Computed values

kesterite-type SnZnCu2S4, Sn-on-Zn antisite defect, at the chemical potential limit most favorable to the defect by r2SCAN with HSE06 band edges (remark: further charges may be stable) → midgap formation energy 1.25 eV
Mg2Zn3SeS4 [I-4m2], (1110) surface, ending in Mg2Zn3SeS4 over Mg2Zn3SeS4 by DFT-r2SCAN → calculated electronic band gap of the surface 2.96 eV
MnBaS2 (130) [No. 63], terminated by Mn over BaS, from the bulk band edges by r2SCAN+rVV10 → EA 2.28 eV
Ca2Sb2S5 [P21/c], (10-1) surface, ending in Sb2S over S by r2SCAN+rVV10 → filled surface-state level above Ev 0.45 eV, lowest empty surface level below the bottom of the conduction band 0.53 eV, mean in-plane tensile surface stress 0.5 N/m
Cu3Au-type Ir3V (110), terminated by half a layer of Ir over VIr by DFT-r2SCAN → γ_surf 3.30 J m⁻²
SnSCNF (011) [No. 62], terminated by S over C, from the bulk band edges by DFT-HSE06 → EA 2.75 eV
triclinic Mo2Ag2O7, Ta dopant on a Mo site, Wyckoff site 2i, x = 0.24, y = 0.73, z = 0.04 by r2SCAN with HSE06 band edges → (−/0) level relative to the valence band maximum 0.97 eV, (−/0) level's depth below the conduction band minimum 2.11 eV
Cr3Pt [Pm-3n], (110) surface, ending in half a plane of Cr over Cr and Pt by DFT-r2SCAN → mean in-plane tensile surface stress -0.6 N/m
KCaF3 [Pnma], interstitial H by r2SCAN with HSE06 band edges → (−/+) level relative to the valence band maximum 6.17 eV, (−/+) level's depth below the conduction band minimum 2.80 eV
Pb2K6O5 (101) [No. 2], terminated by O over 2 K, from the bulk band edges by DFT-HSE06 → ionization potential 2.99 eV
LaAs2 [No. 9], Te dopant on an As site, Wyck. 4a, frac. coords. 0.2 0.38 0.1 by DFT-HSE06 (remark: further charges may be stable) → (0/+) level relative to the valence band maximum 1.04 eV, (0/+) level's depth below the conduction band minimum 0.01 eV
RhPdAgO4 (001) [No. 74], terminated by Ag over 2 O by DFT-r2SCAN → work function Φ 5.14 eV
Sr3VTiO7 [No. 139], random alloy by r2SCAN+U → volume 12.8 Å³/atom
cubic BAs, Be dopant on a B site adjacent to an interstitial H atom by DFT-HSE06 (remark: shallow levels aren't counted) → highest stable charge state 0 e, lowest stable net charge -2 e
NiCa4O6 [No. 167], Y dopant on a Ca site, Wyck. 18e, frac. coords [0.37, 0, 0.25] by r2SCAN with HSE06 band edges (remark: further charges may be stable) → unpaired electron count at charge +1 0.00, unpaired electron count at charge 0 1
MoCr3La2Sr2O12 (001) [No. 12], terminated by half a layer of Cr over O, from the bulk band edges by r2SCAN+U → ionization potential 3.41 eV
Bi12Ti0.333Sn0.667O20 [No. 197], random alloy by DFT-HSE06 → calculated band gap Eg 3.52 eV
AgC2S2O6F6 [P-1], (010) surface, ending in O over F by r2SCAN+rVV10 → γ_surf 0.17 J m⁻²
Mg6SeS5 [C2/m], interstitial S by DFT-HSE06 (remark: further charges may be stable) → (2−/0) level relative to the valence band maximum 3.49 eV, (2−/0) level's depth below the conduction band minimum 0.05 eV
Zr3C2O [C2/m], (001) surface, ending in half a plane of CO2 over 3 Zr by DFT-r2SCAN → γ_surf 2.24 J m⁻²
Au2Gd5Sb (110) [No. 140], terminated by half a layer of Gd over Gd2Sb2 and, on the other side, terminated by half a layer of Gd over Au by DFT-r2SCAN → avg. surface energy γs 1.06 J m⁻², average tensile surface stress (τ11 + τ22)/2 1.1 N/m
Ba3GdInS6 [R-3c], (05-54) surface, ending in S over S and S by r2SCAN+rVV10 → filled surface-state level above Ev 0.66 eV, lowest empty surface level below the bottom of the conduction band 0.16 eV, mean in-plane tensile surface stress 0.6 N/m
SnPdEr (101) [No. 62], terminated by Er2PdSn over PdSn by DFT-r2SCAN → work function Φ 3.49 eV
Ni4Ge3Si [Pm], (10-1) surface, ending in half a plane of Ge over Ge and Ni by DFT-r2SCAN → work function Φ 4.69 eV
AgBiFe2O6(O2) [P1], (-112) surface, ending in Bi over O, from the bulk band edges by DFT-HSE06 → EA 4.57 eV
FeNiRh4Al2 [P4/mmm], (001) surface, ending in NiAl over 2 Rh and, on the other side, ending in 2 Rh over FeAl by DFT-r2SCAN → avg. surface energy γs 2.51 J m⁻², average tensile surface stress (τ11 + τ22)/2 2.5 N/m
Cu4Hf3Ge2 [No. 189], neutral Cu vacancy defect, Wyckoff position 1a at (0, 0, 0), Cu-rich limit by DFT-r2SCAN → energy of formation 1.09 eV
IrFeZnO6 (0001) [No. 163], terminated by half a layer of Zn over 3 O, from the bulk band edges by DFT-r2SCAN → EA 6.04 eV
CoSnZr [No. 140], random alloy by DFT-r2SCAN → mean abs. μ_spin in Co spheres 0.95 μ_B, mean abs. μ_spin in Zr spheres 0.06 μ_B
Cu2AlBS4 [I-4], Gd on Cu's site, site 2c at 0 0.5 0.25, in the growth that favours it most by r2SCAN with HSE06 band edges → midgap formation energy 4.19 eV
CdTe, As dopant on a Te site adjacent to a Cd vacancy defect by DFT-HSE06 (remark: the host may rearrange around As_Te–v_Cd(-1); As_Te–v_Cd can rearrange into a lower defect) → E_bind for EF at midgap (positive = bound) -0.01 eV
β-InSe [No. 194], Br dopant on a Se site by DFT-HSE06 → (0/+) level relative to the valence band maximum 1.18 eV, (0/+) level's depth below the conduction band minimum 0.02 eV